DFT results

Task: estimate the r2SCAN meta-GGA result for Sc2GaGe2 (P4/mbm) (remark: elastically unstable).
Answer: ρ 5.48 g cm⁻³

Q: What does r2SCAN meta-GGA give for Ag3Zn5 (Cmmm)?
A: The λ at the reflectance dip is 580 nm and the dip reflectance is 65 %.

Task: estimate the r2SCAN meta-GGA result for HfNb5 (Cmmm).
Answer: bulk modulus B 158 GPa

Q: What does r²SCAN+rVV10 give for P-AuBr?
A: The E(VB) − E(VB−1) is 0.00 eV.